{"compound": "Pb2NiWO6", "space_group": "Fm-3m", "method": "GGA-PBEsol", "remark": "doubtful", "mean electron mass [electron masses]": 0.69}
{"compound": "TiMoTe4", "space_group": "P-3m1", "system": "-3% biaxial strain in the (0001) plane", "method": "rev-vdW-DF2", "density of states within about 0.4 eV of the Fermi level [states/eV per atom]": 0.535, "mean in-plane stress, positive in tension [GPa]": -3.206}
{"compound": "BaSrTi2O6", "space_group": "Fm-3m", "method": "optB88-vdW", "energy of formation [eV per atom]": -3.60}
{"compound": "LaYO3", "space_group": "P3m1", "system": "under uniaxial strain of +1% in the [0001] direction", "method": "GGA-PBEsol", "energy relative to the unstrained cell [meV/atom]": 0.409, "uniaxial stress, positive in tension [GPa]": 1.029}
{"compound": "InFeO3", "space_group": "Pm-3m", "method": "PET-OMat-S (machine-learned potential)", "lowest optical phonon at the zone centre (negative if imaginary) [cm⁻¹]": -162.6}
{"compound": "CdZnSeTe", "space_group": "P3m1", "method": "GGA-PBEsol", "volume [Å³ per atom]": 28.1}
{"compound": "Cd4Sb2O", "space_group": "I4/mmm", "method": "RPBE", "energy of formation [eV per atom]": -0.21}
{"compound": "CdI2-type SnSe2", "system": "[1-100], [0001] shear strain component = +1.8%", "method": "DFT-LDA", "energy relative to the unstrained cell [meV/atom]": 0.300, "shear stress [GPa]": 0.215}